Formula; Space group; Case; Method; Remark; Result
Ga-Zn-O in the amorphous phase (Ga:Zn at. ratio 2:1); -; "O atom (bonded to 1 Ga and 3 Zn; 3.90 Å from the defect) at interstitial H (charge -1; as a hydroxyl; nearest metals Ga at 2.2 Å, Ga at 2.2 Å, Zn at 2.4 Å, Ga at 2.9 Å and Ga at 3.1 Å)"; LAK on r2SCAN geometries; "such values missed their lab check; a learned potential made the glass; metals trap two of the electrons"; quadrupole coupling C_Q of ¹⁷O -1.52 MHz
SiH₃Cl adsorbed on the Si-terminated (111) face of C54-type TiSi₂ after preadsorption of 15.4 F atoms per nm²; -; 1.36 nm² cell; rev-vdW-DF2; "the surface itself rearranges; the layer rearranges into a lower form than its reference; the layer has a lower arrangement that the search missed; may include a further rebuilding of the surface"; "net Bader charge on the adsorbate 0.03 e; work function change on adsorption -0.03 eV; highest harmonic wavenumber of the adsorbate 2206 cm-1"
In-Ga-O in the amorphous phase (In:Ga at. ratio 1:5); -; "O atom (bonded to 2 Ga; 2.79 Å from the defect) at an O vacancy holding one H (charge -1; as H on metal; the missing O was bonded to 1 In and 2 Ga; nearest metals In at 1.8 Å, Ga at 2.0 Å, Ga at 2.2 Å, Ga at 3.3 Å and Ga at 3.5 Å)"; DFT (r2SCAN); "such values missed their lab check; a learned potential made the glass; metals trap two of the electrons, and in HSE06 such forms are almost never as stable as charge +1"; "quadrupole coupling C_Q of ¹⁷O -5.94 MHz; field-gradient asymmetry η 0.69"
the reaction Ru(Me-amd)2(CO)2(g) + 4 H2O(g) → Ru(s) + 4 HCN(g) + 6 CO(g) + 11 H2(g); -; Me-amd: N,N'-dimethylacetamidinate; rev-vdW-DF2; this method missed its lab check, putting depositions too far uphill; "electronic reaction energy 16.21 eV; reaction free energy with each gas at 1 bar (200 °C) 3.06 eV; reaction free energy with each gas at 1 bar (300 °C) 0.91 eV; reaction free energy with each gas at 1 bar (400 °C) -1.27 eV"
inward H diffusion at the FM Ni(100) surface; -; 1.8 H atoms/nm², from its most stable site on the surface to that up to 2.15 Å deep; r2SCAN+rVV10 on rescaled rev-vdW-DF2 geometries; the same calculation in rev-vdW-DF2 missed its lab check; overall barrier (without zero-point energy) 1.20 eV
Ga-Zn-O in the amorphous phase (Ga:Zn at. ratio 1:2); -; "O atom (bonded to 1 Ga and 3 Zn; 3.15 Å from the defect) at interstitial H (charge +1; as a hydroxyl; nearest metals Zn at 2.3 Å, Zn at 2.4 Å, Ga at 2.5 Å, Zn at 2.8 Å and Zn at 3.0 Å)"; LAK on r2SCAN geometries; "such values missed their lab check; a learned potential made the glass"; quadrupole coupling C_Q of ¹⁷O 5.01 MHz
the gas-phase protolysis MoCl3F2 + HF → MoCl2F3 + HCl; -; -; transition-state theory with Eckart tunneling on ωB97M-V//ωB97X-D3(BJ); "this method missed its lab check on rates; overstated, as the saddle lies below the reactants"; "log10 of the reaction probability per collision (100 °C, high-pressure limit) -3.3; log10 of the reaction probability per collision (200 °C, high-pressure limit) -3.5; log10 of the reaction probability per collision (300 °C, high-pressure limit) -3.6; log10 of the reaction probability per collision (400 °C, high-pressure limit) -3.6"
bilayer heterojunction with a ZrS₂ top layer and a polar CuBiP₂S₆ bottom layer; -; √3×√3 on 1×1 cells, rotated by 30°, the polar layer strained to fit, as the polar layer's dipole switches from away from ZrS2 to toward it; optB86b-vdW; not checked against measurements; "change in energy -1.16 meV/Å²; change in the electrostatic potential step (vacuum above minus below) 0.609 V; change in the valence band offset (ZrS2's edge minus the polar layer's) -0.309 eV; change in the mean electrostatic potential at ZrS2's atoms relative to the polar layer's 0.345 V"
a single Co adatom on one layer of pseudomorphic Ir on Cu(111); -; -; transition-state theory on PBEsol; "not checked against measurements; probably depends on the cell's size; the added element's arrangement is assumed; the prefactor is assumed, and may be tenfold off"; "rate per path of hopping in the easiest direction (25 °C) 1.8e+07 s⁻¹; rate per path of hopping in the easiest direction (100 °C) 2.9e+08 s⁻¹; rate per path of hopping in the easiest direction (250 °C) 7.5e+09 s⁻¹; rate per path of hopping in the easiest direction (400 °C) 4.9e+10 s⁻¹"
aniline adsorbed on GaAs(100)-(2×2), ending in As dimers with one H each; -; coverage 0.78 per nm², intact; HSE06-D3//r2SCAN+rVV10; not checked against measurements; adsorption energy (negative if bound) -0.71 eV
polar Pca2₁ phase of HfO₂ with 6.25 cat.% Ba and compensating vacancies on 3.12% of O sites; -; clamped to the polar phase's (001) plane at -2% biaxial strain, in its own lowest orientation, one quasi-random Hf30Ba2O62 cell; HSE06 on r2SCAN+rVV10 geometries; not checked against measurements; energy relative to the polar Pca21 film -32.2 meV per formula unit
freestanding Hf₀.₅Zr₀.₅O₂ membrane with (1̄11) faces and 6 cation layers, derived from the monoclinic P21/c polymorph; -; Hf and Zr in alternate planes, bare, doped with 2 Sc for Hf and 1 O vacancy per 44 Å² cell, dopants in the outermost cation layer; r2SCAN+rVV10; not checked against measurements; "mean change on doping in the bond vectors of cation layer 1 (counted from the face near the dopants) 0.37 Å; mean change on doping in the bond vectors of cation layer 2 (counted from the face near the dopants) 0.06 Å; mean change on doping in the bond vectors of cation layer 3 (counted from the face near the dopants) 0.02 Å; mean change on doping in the bond vectors of cation layer 4 (counted from the face near the dopants) 0.01 Å; mean change on doping in the bond vectors of cation layer 5 (counted from the face near the dopants) 0.00 Å; mean change on doping in the bond vectors of cation layer 6 (counted from the face near the dopants) 0.00 Å"
Mo(CH₂CHCHCH₂)₃* → Mo(CH₂CHCHCH₂)₂(CH₂CHCHCH)* + H* on Mo(110) already carrying 1.7 × 10¹⁴ CH₂CHCHCH₂/cm²; -; 1.75 nm² cell; r2SCAN+rVV10//rev-vdW-DF2; "the same calculation in rev-vdW-DF2 missed its lab check on clean surfaces' barriers; the clean surface was searched harder than the layer"; energy of the transition state less that on the clean surface, both relative to the gas 2.98 eV
Si(001)-(2×1) surface terminated with hydrogen except at the reaction site; -; "band of the Si-O stretch of OH bonded to Si (mixed with the bend of OH bonded to Si; motion of the slab's own bonds; the lower in wavenumber of 2 such; one mode per cell) at the reacting site after the step H2O(g) → OH* + H* (at the two atoms of one dimer (bare Si and bare Ge)), 2.4 nm² cell"; DFT (PBEsol); "not checked against measurements; the product may have lower forms"; infrared intensity (per cell, field normal to the surface) 86 km/mol
amorphous phase of ZnSnO₃; -; reaction Sn-O + H2 → Sn-H + H-O of one molecule with one Sn-O bond, at one 2 Å bond picked as typical, with the attacked Sn bonded to 5 O, and the leaving O to 2 Sn and 1 Zn at angles of 126° and 132° to the bond; r2SCAN+rVV10; "a learned potential made the glass; reducing the cations instead may be far more favourable; the attacked bond doesn't fully break"; "zero-point correction to the transition-state energy (relative to the free gas and the empty glass) 0.08 eV; zero-point correction to the reaction energy (from the free gas and the empty glass) 0.23 eV"
oxygen interstitial defect in a-Ga-Zn-O, Ga/Zn = 5/1; -; mean over sites; HSE06 (relaxed in HSE06) + transition-state theory with r2SCAN prefactors; "a learned potential made the glass; not checked against measurements; it may sooner change its charge at most sites; a lower hop is often missed"; "log10 of the lowest-barrier hop's rate per second (charge 0, the O-O bond passes to another pair of O, at 100 °C) -5.7; log10 of the lowest-barrier hop's rate per second (charge 0, the O-O bond passes to another pair of O, at 250 °C) -0.3; log10 of the lowest-barrier hop's rate per second (charge 0, the O-O bond passes to another pair of O, at 400 °C) 2.7"
wurtzite GaN; P63mc; Sn on Ga's site next to a vacancy of Ga, charge 0, spin 1, about Cs symmetry, nucleus: Ga with 4 N at 1.93 to 1.95 Å, 1.93 Å from the atom with the most spin, mean of 2 alike; hybrid DFT (HSE06); -; "quadrupole coupling eQVzz/h of ⁶⁹Ga 11.1 MHz; field-gradient asymmetry η 0.24; net spin on the atom (in its Voronoi cell) -0.004 electrons; net s spin on the atom (in its PAW sphere) -0.006 electrons; net p spin on the atom (in its PAW sphere) -0.011 electrons; net d spin on the atom (in its PAW sphere) 0.009 electrons"
SiH2Cl2 adsorbed on Si-terminated Mo3Si(110) precovered with 8.9 Cl per nm²; -; 1.35 nm² cell; r2SCAN+rVV10//rev-vdW-DF2; "the same calculation in rev-vdW-DF2 missed its lab check on clean surfaces; it may split as it lands; an adsorbed state may be short-lived; it binds differently on the clean surface"; change in adsorption energy from the clean surface (positive if weaker) 1.28 eV
α-cristobalite SiO₂(101) with a single-silanol density of 4.9 nm⁻²; -; "band of the O-H stretch of weakly hydrogen-bonded OH bonded to Si (the higher in wavenumber of 2 such; 2 modes per cell) at the reacting site after the step O-SiMe3* + AlCl3 → O-AlCl2* + SiMe3Cl (earlier: SiMe3(NMe2) binds at O-H and loses NMe2 as HNMe2), 1.6 nm² cell"; DFT (PBEsol); "not checked against measurements; the product may have lower forms"; infrared intensity (per cell, field normal to the surface) 9.1 km/mol
gas-phase dissociative electron attachment e⁻ + NiCl2(tmeda) → NiCl(tmeda) + Cl⁻; -; tmeda: tetramethylethylenediamine; r2SCAN-D4//ωB97X-D3(BJ); not checked against measurements; thermochemical threshold energy at 0 K 0.24 eV
amorphous In-Ga-Zn-O (In:Ga:Zn = 1:1:2); -; "H atom (neighbours In at 1.73 Å (which has 5 O); nearest O at 2.55 and 2.68 Å) at an O vacancy holding two H (charge 0; as two H on metals; the missing O was bonded to 2 In and 2 Zn; nearest metals Zn at 1.8 Å, In at 2.2 Å, In at 2.4 Å, Zn at 2.6 Å and Ga at 3.3 Å)"; HSE06 on r2SCAN geometries; "such values missed their lab check, which had only other elements; a learned potential made the glass"; "quadrupole coupling C_Q of ²H 0.060 MHz; field-gradient asymmetry η 0.04"
OH-covered a-InGaZnO₄ with 6.9 OH sites per nm²; -; reaction OH* + EtSH → SEt* + H2O (surface group's replacement), 1.16 nm² cell; HSE06-D3(BJ)//r2SCAN+rVV10; "not checked against measurements; one patch of a glass that a learned potential made"; "adsorption energy before reaction (negative if bound) -0.76 eV; reaction energy (from the separated reactants to the separated products, at the best site found) -0.77 eV; reaction energy (from the separated reactants to the adsorbed products, before desorption) -0.88 eV"
Cl substituting for Si at the metastable form of the coincidence interface of C54 TiSi2(001) with N-terminated TiN(111); -; one solute atom per 1.38 nm², matched at 7:19 surface cells, rotated by 4.2°, TiN strained by -3.1% and -3.6%, with a the shortest axis and c the longest; DFT (r2SCAN); "not checked against measurements; an idealized interface, with no sites tried inside the TiN; the clean interface may be only metastable; the fracture surfaces are metastable; the host has moments that may be an artifact; the conductor would break within itself first"; free-surface segregation energy from a substitutional site in bulk TiSi2 (negative if bound) (solute on the TiSi2 fracture surface) -4.51 eV
SiH₃/CoSi(100) adsorption system (Co/Si-terminated, precovered with 13.7 Si atoms nm⁻²); -; 1.17 nm² cell; rev-vdW-DF2; -; "net Bader charge on the adsorbate 0.07 e; work function change on adsorption 0.01 eV; highest harmonic wavenumber of the adsorbate 2155 cm-1"
rock-salt PbSe; Fm-3m; Pt on Pb's site; r2SCAN+rVV10 with HSE06 band edges; "a lower state may be missing; this method missed its lab check on levels"; "zero phonon line (electron capture at charge +2) 0.47 eV; relaxation energy (electron capture at charge +2) 0.27 eV; mean phonon energy (electron capture at charge +2) 10 meV; lower bound on the Huang Rhys factor (electron capture at charge +2) 26.8; classical barrier to nonradiative capture (electron capture at charge +2) 0.04 eV"
gaseous Si(SiMe3)Cl3; -; name: trichloro(trimethylsilyl)silane; binary-encounter-Bethe (BEB) theory on G0W0 levels//ωB97X-D3(BJ); this method missed its lab check; peak total electron-impact ionization cross section 26.1 Å²
YAG (Y3Al5O12); Ia-3d; Re on Al's site, on the 16a site with 6 O neighbours at a mean 1.92 Å; DD-RSH-CAM; "spin-orbit coupling matters here, and is left out; less sure for a partly filled d or f shell; the host's gap may be too wide"; "transition level above valence band (0/-2) 7.04 eV; transition level below conduction band (0/-2) 1.04 eV"
heavily oxygen-doped AlN (P63mc, 6.25% of the nitrogen replaced, 3.0×10²¹ dopant atoms/cm³); -; periodic array of neutral dopants, at the undoped r2SCAN lattice; DFT (r2SCAN); "not checked against measurements; rough, as the carriers share unlike valleys"; "mean linear lattice strain if the cell were freed 0.323 %; lattice strain along c if the cell were freed 0.609 %; lattice strain perpendicular to c if the cell were freed 0.180 %; linear lattice strain per dopant density 1.08 Å³; calculated change in the band gap from the dopants' lattice strain alone -0.066 eV"
near-interfacial oxygen vacancy in the GeO₂/Ge(110) system; -; 0.6 Å into the amorphous GeO2 from interface 1, at a site bonded to 2 Ge; hybrid DFT (HSE06); "one site in one model; this method missed its lab check"; isotropic Ge-73 hyperfine coupling of the atom with the most spin (charge state +1) -177.8 MHz
gas-phase reaction MoH2Cp2 + Si(OCH3)(OSiH3)3 → MoH(CH3O)Cp2 + SiH(OSiH3)3; -; "second reactant: a molecular model of a methoxy group; surface modeled: silica"; ωB97X-D3(BJ); -; "activation entropy at 298 K and 1 bar (from separated reactants, singlet path) -234.0 J/(mol K); zero-point contribution to the activation enthalpy (from separated reactants, singlet path) 7.6 kJ/mol"
gamma-InSe; -; Pd interstitial (Pdᵢ); DD-RSH-CAM; "a lower state may be missing; this method missed its lab check"; "highest stable charge 1 e; lowest stable charge 0.00 e"
diamond-cubic Ge; -; Cu substitutional (Cu(Ge)), at the measured lattice, charge -2, spin 1/2, about Cs symmetry, nucleus: Ge with 1 Cu at 2.35 Å and 3 Ge at 2.44 to 2.46 Å, with the most spin; hybrid DFT (HSE06); "probably depends on the cell's size; sensitive to the k-mesh; the isotropic part lacks core polarization"; "isotropic ⁷³Ge hyperfine coupling a -91.2 MHz; axial ⁷³Ge hyperfine coupling b (A∥ = a + 2b) -9.98 MHz"